Q: What does HSE06 give for Sb substituting for V in tetragonal LaVO4 [I41/amd] (1 in 6) (remark: doubtful: it includes the strain energy of another functional's geometry)?
A: The substitution energy E_sub is 5.27 eV.